DFT results

Pt2GeSi [Pm], neutral Si interstitial, 32-atom cell
functional: rev-vdW-DF2
density of states within about 0.4 eV of the Fermi energy: 0.316 states/eV per atom

tantalum nitride [P-6m2], -2.4% biaxial strain in the (0001) plane
functional: GGA-PBE
density of states within about 0.4 eV of the Fermi energy: 0.047 states/eV per atom